Compound	Symmetry	Case	Functional	Result
Bi₂O₂Te	I4/mmm, no. 139	-	LDA	density of electronic states g(E) within roughly 0.2 eV on either side of the Fermi level 0.047 states/eV per atom
fluorite-type CoSi₂	Fm3̄m, no. 225	under 6 GPa	rSCAN	density of electronic states g(E) within roughly 0.2 eV on either side of the Fermi level 0.314 states/eV per atom; Fermi-surface average of v_F 7.969 10⁵ m/s